## Al-doped m-HfO₂ (P21/c, 12.5% cation substitution, charge-compensating vacancies at 3.12% of O sites, dopants sequentially filling neighboring cation planes normal to the polar-phase b axis), σ = 0, Hf₂₈Al₄O₆₂ supercell
DFT-PBEsol results
remark: not checked against measurements
direction-averaged optical permittivity: 4.69

## P21/c Hf₀.₅Zr₀.₅O₂ with 6.25% of the cations replaced by B, charge-balanced by O vacancies at 1.56% site concentration, fully relaxed, single Hf₁₅Zr₁₅B₂O₆₃ SQS
DFT-r2SCAN results
remark: not checked against measurements
direction-averaged optical permittivity: 4.54

## tetragonal (P42/nmc) Hf0.5Zr0.5O2 with Si on 3.12% of the cation sites, stress-free, one quasi-random Zr16Hf15SiO64 cell
DFT-r2SCAN results
remark: not checked against measurements; the tetragonal cell is distorted, and is tetragonal only on average
direction-averaged optical permittivity: 4.82

## P21/c ZrO₂ with 37.5% of the cations replaced by Sn, fully relaxed, single Zr₂₀Sn₁₂O₆₄ SQS
DFT (LDA) results
remark: not checked against measurements; the monoclinic phase is strongly distorted
direction-averaged optical permittivity: 5.08

## t-phase Hf₀.₅Zr₀.₅O₂ (P42/nmc) with 6.25% Gd (cation-site basis) and 1.56% compensating O vacancies (O-site basis), in-plane cell vectors of the polar phase's (111) plane scaled by 0% biaxial strain, own orientation of lowest energy, one special quasi-random Hf₁₅Zr₁₅Gd₂O₆₃ cell
DFT-r2SCAN results
remark: not checked against measurements; the tetragonal cell is distorted, and is tetragonal only on average
direction-averaged optical permittivity: 4.84

## polar orthorhombic (Pca21) Hf0.5Zr0.5O2 with S on 3.12% of the anion sites, fully relaxed, single Hf₁₆Zr₁₆O₆₂S₂ SQS
r2SCAN+rVV10 results
remark: not checked against measurements
direction-averaged optical permittivity: 5.11

## tetragonal (P42/nmc) ZrO2 with Mg on 6.25% of the cation sites and compensating vacancies on 3.12% of the O sites, clamped to the polar phase's (001) plane at +2% biaxial strain, in its own lowest orientation, one quasi-random Zr30Mg2O62 cell
r2SCAN+rVV10 results
remark: not checked against measurements; the tetragonal cell is distorted, and is tetragonal only on average; the cell is held, and may deform if free
direction-averaged optical permittivity: 4.88

## t-phase HfO₂ (P42/nmc) with 6.25% Be (cation-site basis) and 3.12% compensating O vacancies (O-site basis), fully relaxed, single Hf₃₀Be₂O₆₂ SQS
DFT-PBEsol results
remark: not checked against measurements; the tetragonal cell is distorted, and is tetragonal only on average
direction-averaged optical permittivity: 4.98

## HfO₂ in the polar orthorhombic Pca2_1 structure with Y replacing 3.12% and Sc replacing 3.12% of the cations, charge-balanced by vacancies on 1.56% of the O sites, fully relaxed, single Hf₃₀YScO₆₃ SQS
DFT-r2SCAN results
remark: not checked against measurements
direction-averaged optical permittivity: 4.65

## polar orthorhombic (Pca21) HfO2 with In on 12.5% of the cation sites and Ta on 12.5% of the cation sites, stress-free, one quasi-random Hf24In4Ta4O64 cell
r2SCAN+rVV10 results
remark: not checked against measurements
direction-averaged optical permittivity: 4.83

## Sc,V-codoped polar orthorhombic ZrO₂ (Pca2₁) with 6.25% Sc and 6.25% V on the cation sites, fully relaxed, single Zr₂₈Sc₂V₂O₆₄ SQS
DFT-PBEsol results
remark: not checked against measurements
direction-averaged optical permittivity: 5.71

## lanthanum and molybdenum co-doped HfO₂, monoclinic P21/c polymorph, 6.25% and 3.12% of cation sites respectively, fully relaxed, single Hf₂₉La₂MoO₆₄ SQS
r2SCAN+rVV10 results
remark: not checked against measurements
direction-averaged optical permittivity: 4.72